## N4Si3, recoiling Si atom, one simulation in a β-Si3N4-type supercell of 182 atoms at 0 K, 106 eV transferred to an atom bound to 4 nitrogen atoms, directed roughly 3° off [0001] and 31° off the direction of a bonded atom, along a line passing 0.1 Å from the silicon atom 2.9 Å further on
RPBE on r²SCAN geometries results
remark: not checked against measurements
total formation energy of the relaxed residual defects: 17.47 eV